Simulation summary

| Crystal | System | Method | Remark | Result |
|---|---|---|---|---|
| rutile-type TiO₂ with 1 Ge substituted for Ti per 8 formula units | (110) film clamped to the lattice of SnO2, space group P1, the ideal rutile cell's axes a ≤ b, single domain at 0 K and fixed strain | PBEsol | the same calculation in r2SCAN+rVV10 missed its lab check; for one orientation of the dopants; the cell is polar, so this may be a frozen ferroelectric's response; undoped rutile TiO2 comes out much too soft | ΔD/(ε0 ΔE) normal to the film between E = ±1 MV/cm 64.0; electric-field-induced polarisation at 1 MV/cm along the stiffer of the two film-normal directions 4.92 μC/cm²; energy density ∫E dP on charging to 1 MV/cm in the stiffer of the two out-of-plane directions 2.39 J/cm³ |
| rutile-type TiO₂ with 1 Sr on the Ti sublattice and 2 F on the O sublattice per 16-formula-unit cell | lowest-energy configuration found, relaxed to zero stress, space group P1, ideal rutile axes with a ≤ b, single domain at 0 K and constant strain | LDA | the same calculation in r2SCAN+rVV10 missed its lab check; the rutile cell can't hold a distortion that may lower it; the cell is polar, so this may be a frozen ferroelectric's response; undoped rutile TiO2 comes out much too soft | dielectric constant along c between fields of ±1 MV/cm 249; field-induced polarization at 1 MV/cm along c (stiffer field polarity) 19.30 μC/cm²; charged energy density at 1 MV/cm along c, in the less polarisable sense 8.63 J/cm³; field-induced polarization at 1 MV/cm along c (softer field polarity) 24.66 μC/cm²; stored energy density W at E = 1 MV/cm (E ∥ c, softer sense) 10.99 J/cm³ |
| rutile-structured TiO₂ with 2 gallium substituted for titanium and 2 interstitially incorporated hydrogen per 8 formula units | lowest-energy configuration found, relaxed to zero stress, space group P1, ideal rutile axes with a ≤ b, single domain at 0 K and constant strain | LDA | the same calculation in r2SCAN+rVV10 missed its lab check; undoped rutile TiO2 comes out much too soft | dielectric constant along c between fields of ±1 MV/cm 83.9; field-induced polarization at 1 MV/cm along c (stiffer field polarity) 7.31 μC/cm²; charged energy density at 1 MV/cm along c, in the less polarisable sense 3.60 J/cm³; field-induced polarization at 1 MV/cm along c (softer field polarity) 7.36 μC/cm²; stored energy density W at E = 1 MV/cm (E ∥ c, softer sense) 3.60 J/cm³ |
| TiO₂:Ga (rutile, 2 Ga_Ti + 1 V_O in 24 f.u.) | lowest arrangement found, stress-free, space group Amm2, the ideal rutile cell's axes a ≤ b, single domain at 0 K and fixed strain | r2SCAN+rVV10 with PBEsol's Born charges and ε∞ | this method missed its lab check; undoped rutile TiO2 comes out much too soft | dielectric constant along c between fields of ±1 MV/cm 245; c-axis induced polarization at E = 1 MV/cm 21.62 μC/cm²; energy storage density at 1 MV/cm along c 8.91 J/cm³ |
| anatase TiO2 with 1 Be for Ti and 1 interstitial Be in 16 formula units | lowest arrangement found, stress-free, space group P1, the ideal anatase cell's axes a ≤ b, single domain at 0 K and fixed strain | r2SCAN+rVV10 with PBEsol's Born charges and ε∞ | this method missed its lab check; the cell is polar, so this may be a frozen ferroelectric's response | large-signal permittivity along b over ±1 MV/cm 53.5; P_ind along b (E = 1 MV/cm, stiffer sense) 4.57 μC/cm²; charged energy density for a b-axis field of 1 MV/cm with the dielectrically stiffer polarity 2.27 J/cm³; induced polarisation along the b axis at 1 MV/cm (softer polarity) 4.73 μC/cm²; energy stored per unit volume in a 1 MV/cm field along the softer of the ±b directions 2.37 J/cm³ |
| perovskite-type SrTiO₃ co-doped on the Ti sublattice with 1 Mg and 2 Ta per 8 formula units | 0 K clamped monodomain response, lowest-energy atomic arrangement found, zero-stress geometry in P1, axes apc ≤ bpc ≤ cpc | PBEsol | the same calculation in r2SCAN+rVV10 missed its lab check; seems to include a switch that may be irreversible; the cell is polar, so this may be a frozen ferroelectric's response; its symmetry isn't settled; omits the quantum motion that keeps real SrTiO3 non-polar | dielectric constant along a between fields of ±1 MV/cm 167; dielectric polarisation induced along a by a 1 MV cm⁻¹ field in the lower-permittivity sense 9.98 μC/cm²; energy storage density (ESD) at 1 MV/cm in the stiffer of the ±a directions 4.03 J/cm³; ΔPa at E = 1 MV/cm (softer polarity) 19.47 μC/cm²; energy stored per unit volume at 1 MV/cm along a, in the more easily polarised sense 3.94 J/cm³ |
| rutile TiO2 with 2 Sc for Ti and 2 interstitial H in 8 formula units | lowest arrangement found, stress-free, space group P1, the ideal rutile cell's axes a ≤ b, single domain at 0 K and fixed strain | LDA | the same calculation in r2SCAN+rVV10 missed its lab check; undoped rutile TiO2 comes out much too soft | dielectric constant along c between fields of ±1 MV/cm 46.4; field-induced polarization at 1 MV/cm along c (stiffer field polarity) 3.99 μC/cm²; charged energy density at 1 MV/cm along c, in the less polarisable sense 1.98 J/cm³; field-induced polarization at 1 MV/cm along c (softer field polarity) 4.05 μC/cm²; stored energy density W at E = 1 MV/cm (E ∥ c, softer sense) 2.03 J/cm³ |
| TiO₂:Pb (rutile, 1 Pb_Ti + 1 V_O in 12 f.u.) | lowest arrangement found, stress-free, space group Pm, the ideal rutile cell's axes a ≤ b, single domain at 0 K and fixed strain | PBEsol | the same calculation in r2SCAN+rVV10 missed its lab check; the rutile cell is partly reconstructed; the rutile cell can't hold a distortion that may lower it; seems to include a switch that may be irreversible; the cell is polar, so this may be a frozen ferroelectric's response; undoped rutile TiO2 comes out much too soft | dielectric constant along c between fields of ±1 MV/cm 218; field-induced polarization at 1 MV/cm along c (stiffer field polarity) 15.38 μC/cm²; charged energy density at 1 MV/cm along c, in the less polarisable sense 7.62 J/cm³; field-induced polarization at 1 MV/cm along c (softer field polarity) 23.10 μC/cm²; stored energy density W at E = 1 MV/cm (E ∥ c, softer sense) 9.45 J/cm³ |